ωB97M-V//ωB97X-D3(BJ) predicts that the gas-phase dissociative electron attachment e⁻ + AlMe2(NiPr2) → AlMe(NiPr2)⁻ + CH3 (remark: not checked against measurements) has a 0 K thermochemical limit for the reaction of 2.63 eV.

CCSD(T)//ωB97X-D3(BJ) gives electron-impact dissociative attachment of TeO₂Cl gas forming TeO₂ and Cl⁻ (remark: not checked against measurements) a 0 K thermochemical limit for the reaction of -2.57 eV.

one-shot HSE06 on r2SCAN+rVV10 orbitals and geometries predicts that an isolated slab with 8 metal-atom layers built from bulk P42/nmc ZrO₂ in the (100) orientation (planes indexed in a 3.6 Å × 3.6 Å × 5.2 Å cell, peroxide-type O adatom coverage of 3 per 37 Å² cell on each face) (remark: this method missed its lab check; it may have no barrier to the lower form; only metastable; the k-mesh can miss a band edge) has an average bulk-referenced IP of the two surfaces of 7.58 eV.

B2GP-PLYP-D3(BJ)//ωB97X-D3(BJ) gives cleavage of the IrOF₃–F bond in gas-phase IrOF₄ (remark: not checked against measurements) a bond dissociation energy at 0 K of 2.43 eV.

RPBE//rev-vdW-DF2 predicts that Al(CH₃) on Mo(111) (simulation cell of 1.2 nm² in the surface plane) (remark: not checked against measurements) has an E_form per adsorbate (mean, 10.0 nm⁻², reference states Al(s), CH₄(g), H₂(g)) of -0.12 eV and an E_form per adsorbate (mean, 10.8 nm⁻², reference states Al(s), CH₄(g), H₂(g)) of 0.03 eV.

ωB97M-V//ωB97X-D3(BJ) gives the gas-phase dissociation SnO(OH)⁺ (rearranged) → SnO⁺ + OH (remark: not checked against measurements) a dissociation energy (T = 0 K) of 2.70 eV.

DFT-r2SCAN gives substitutional N at the O site in a-InGaZnO with In:Ga:Zn = 2:1:2 (at an O position whose bonds measured 1.82 and 1.85 Å to Ga and 1.98 Å to Zn before the defect was introduced) (remark: a learned potential made the glass; not checked against measurements, and a related check on crystals missed; one site in one model) a reaction energy for filling the oxygen vacancy with ½N₂ (charge state 0 → -1, Fermi level at the CBM, negative if favorable) of 0.35 eV and a reaction energy for filling the oxygen vacancy with ½N₂ (charge state +2 → -1, Fermi level at the CBM, negative if favorable) of 1.15 eV.

ωB97M-V//ωB97X-D3(BJ) predicts that the gas-phase dissociative ionization e⁻ + InMe(OH)2 → In(OH)2 + CH3⁺ + 2 e⁻ (remark: not checked against measurements) has a 0 K thermochemical limit for the reaction of 12.43 eV.

RPBE//rev-vdW-DF2 gives an atom of chlorine bound to the Si termination of HfSi(210) (axes chosen so that b < c < a) (remark: the same calculation in rev-vdW-DF2 missed its lab check) an adsorption energy ΔE_ads (exothermic negative) of -3.65 eV and a formation energy relative to HCl(g) and H₂(g) of -1.45 eV.

DFT-PBEsol gives polar orthorhombic (Pca21) ZrO₂ with Ti on 12.5% of the cation sites ((001) film, +2% biaxial strain, Zr₂₈Ti₄O₆₄ SQS cell, single domain, axis 1 = long axis, axis 3 ∥ P (fluorite reference)) (remark: not checked against measurements) a stiffness tensor element c11 of 116 GPa, a stiffness tensor element c22 of 290 GPa, a stiffness tensor element c33 of 311 GPa, a stiffness tensor element c23 of 79 GPa, a stiffness tensor element c13 of 20 GPa and a stiffness tensor element c12 of 1 GPa.

transition-state theory on rev-vdW-DF2//r2SCAN+rVV10 predicts that the reaction BuPO3H2 → PC4H10O3* + H* (BuPO3H2 = butylphosphonic acid) on amorphous HfO₂ surface bearing 6.7 OH groups per nm² (A = 1.19 nm², P = 10 Pa) (remark: this method missed its lab check on sticking probabilities; no saddle was found; one patch of a glass that a learned potential made) has a log₁₀ of the forward reaction rate per surface site (s⁻¹) at 250 °C, back reaction ignored of 4.3.

LAK on r2SCAN geometries gives an O atom (bonded to 1 In and 3 Zn; 3.18 Å from the defect) at an O vacancy (charge +2; the missing O was bonded to 1 In and 3 Zn; nearest metals Zn at 1.9 Å, In at 2.1 Å, Zn at 2.2 Å, Zn at 3.1 Å and Zn at 3.2 Å) in amorphous oxide of In and Zn in the atomic ratio 1:1 (remark: such values missed their lab check; a learned potential made the glass) a C_Q (e²qQ/h) of ¹⁷O of -1.16 MHz.

LC-ωPBE-D3(BJ)/SMD//B3LYP-D4 gives the reaction of HF with NbO(OH)₂–ONbO(OH)₂ (model compound for Nb₂O₅) that cleaves the Nb–O linkage in aqueous solution (1 M etchant, 3 more waters treated explicitly, bond from the metal to the incoming group forms first) (remark: this method missed its lab check; includes the metal's uptake of water; the metal may hold too few waters; forms with a further bridge, which can be much lower, were left out) a ΔG(separated reactants → reactant complex) at 25 °C of 11.7 kJ/mol, a first transition-state Gibbs energy referenced to infinitely separated reactants (niobium–fluorine bond formation and 2 hydrogen transfers, 25 °C) of 28.2 kJ/mol, a relative Gibbs energy ΔG of the intermediate (bond uncleaved, incoming non-water group bound to the metal, 25 °C, separated reactants as zero) of -37.3 kJ/mol and a relative free energy of the product complex (PC) at 25 °C, with the sum of the isolated reactants set to zero of -16.6 kJ/mol.

B3LYP-D4/C-PCM gives the second transition state in the aqueous cleavage of the Si-C bond of Si(OH)3-C≡CH (a cluster model of a low-k film, as made or after a plasma) by HF2⁻ (3 further explicit waters, etchant at 1 mol/L, associative path; at this point: Si-C breaks) a Si(central)–C(leaving) bond length of 2.647 angstrom and an imaginary frequency magnitude of 169 1/cm.

r2SCAN+rVV10//rev-vdW-DF2 gives scission of surface-bound CH₂NH₂ into surface-bound CH₂ and NH₂ on the Al/Ni termination of NiAl(110) (remark: the same calculation in rev-vdW-DF2 missed its lab check) a forward barrier Ea,fwd, referenced to the adsorbed reactant of 1.24 eV.

DFT-HSE06 predicts that CaNi2Ge2 in I4/mmm (r2SCAN structure) has a Fermi velocity averaged over the Fermi surface of 7.46 ×10⁵ m/s.

PBEsol ΔSCF on r2SCAN+rVV10 geometries predicts that a C atom (in a molecule with no bond to the surface; bonded to H and 2 N; C-N 1.32 to 1.36 Å) of intact adsorbed 1,2,4-triazole on SiO₂(101) (α-cristobalite, single SiOH: 4.9 nm⁻²) (coverage 0.61 × 10¹⁴ cm⁻²) (remark: not checked against measurements) has a core-level C 1s binding-energy shift (relative to C bonded to H and 2 N in gaseous triazole, 1.32 and 1.36 Å from its heavy neighbours) of 0.36 eV.

LAK on r2SCAN geometries gives an O atom (bonded to 1 In, 1 Ga and 1 Zn; 3.82 Å from the defect) at an O vacancy (charge 0; the missing O was bonded to 1 In, 1 Ga and 2 Zn; nearest metals Ga at 1.5 Å, In at 1.9 Å, Zn at 2.2 Å, Zn at 2.5 Å and In at 3.5 Å) in amorphous InGaZnO4 (cooled at 270 K/ps) (remark: such values missed their lab check; a learned potential made the glass; the sign means little, as η is near 1) a C_Q (e²qQ/h) of ¹⁷O of 4.00 MHz.

binary-encounter-Bethe (BEB) theory on Hartree-Fock orbitals with an ωB97M-V threshold predicts that gaseous C5F10O (name: perfluoro(3-methyl-2-butanone)) (remark: not checked against measurements) has a Maxwellian electron-impact ionization rate coefficient at Te = 2 eV of 3.1e-17 m³/s, a Maxwellian electron-impact ionization rate coefficient at Te = 3 eV of 4.3e-16 m³/s, a Maxwellian electron-impact ionization rate coefficient at Te = 5 eV of 5.3e-15 m³/s and a Maxwellian electron-impact ionization rate coefficient at Te = 10 eV of 5.1e-14 m³/s.

DFT-r2SCAN gives O interstitial in amorphous Ga-Zn-O (Ga:Zn = 1:1) (charge -2, as an oxide ion, with O bonded to Ga at 1.81 Å, Zn at 1.93 Å, Zn at 1.94 Å) (remark: a learned potential made the glass) a harmonic frequency of the defect's highest localized mode with the host clamped of 680 1/cm and a QTAIM charge of that O atom of -1.31 e.

r2SCAN+rVV10 gives polar orthorhombic Hf₀.₅Zr₀.₅O₂ (space group Pca2_1) with 12.5% of the cations replaced by Al and 6.25% of the anions replaced by F (stress-free, Hf₁₄Zr₁₄Al₄O₆₀F₄ SQS supercell, one configuration) (remark: a more distorted form of the stress-free polar phase is lower) an effective number of nearest neighbors of Al of 5.4, a mean bond length of aluminum atoms of 1.906 angstrom, an effective number of nearest neighbors of Hf of 6.4, a mean bond length of hafnium atoms of 2.114 angstrom, an effective number of nearest neighbors of Zr of 6.4 and a mean bond length of zirconium atoms of 2.131 angstrom.

DFT-HSE06 gives N(Si) in β-trisilicon tetranitride (charge 0, spin 1/2, about C1 symmetry, nucleus: Si with 4 N at 1.71 to 1.79 Å, 2.8 Å from the atom with the most spin) (remark: the isotropic part lacks core polarization) an eigenvalue of A(²⁹Si) closest to zero of -14.2 MHz, an intermediate-magnitude principal value of the ²⁹Si hyperfine tensor of -14.4 MHz and a ²⁹Si principal hyperfine coupling constant of largest magnitude of -19.6 MHz.

transition-state theory on r2SCAN+rVV10 gives the reaction [C2H5O]* + MoO2Cl2 → Cl* + [C2H5O]MoO2Cl at a full inhibitor layer of ethanol (bound by EtOH + OH* → C2H5O* + H2O; 4.1 per nm²) on amorphous TiO2 with 4.1 OH per nm² (1.46 nm² cell, gas at 10 Pa) (remark: not checked against measurements; no saddle was found; one patch of a glass that a learned potential made; the products lie above the transition state; with estimated vibrations) a log10 of the reaction probability per surface collision at 400 °C of 0.0.

scalar-relativistic MP2 gives the K + Rb system (two neutral atoms in free space) (lowest state found, referenced to the free atoms) (remark: not checked against measurements) a potential energy of interaction with the atoms 0.9 Å apart of 212.2 eV, a potential energy of interaction with the atoms 1 Å apart of 144.2 eV, a potential energy of interaction with the atoms 1.1 Å apart of 100.4 eV, a potential energy of interaction with the atoms 1.2 Å apart of 72.60 eV, a potential energy of interaction with the atoms 1.3 Å apart of 51.88 eV and a potential energy of interaction with the atoms 1.4 Å apart of 37.56 eV.